Computed values

We ran HSE on Rb₅CuBiSb (space group R3m) and found that its θ_D^el is 103.5 K.

We ran MACE-MPA-0 (machine-learned potential) on Ga6P5Sb (space group Cm) and found that its θ_D^el is 308.7 K.

When La₃YO₆ (space group Cm) is calculated with GGA-PBEsol, the θ_D^el is 297.9 K.

We ran GGA-PBEsol on Hf₅C₄N (space group Immm) and found that its θ_D^el is 562.9 K.

We ran GGA-PBEsol on LiCd2GaSe4 (space group I-42m) and found that its θ_D^el is 202.5 K.

We ran GGA-PBEsol on BaCaCuO₃ (space group C2/m) and found that its θ_D^el is 415.7 K.

We ran GGA-PBEsol on Y₄CN (space group Imma) and found that its θ_D^el is 352.4 K.

When IrNi₃B₂ (space group C2/m) is calculated with GGA-PBEsol, the θ_D^el is 345.8 K.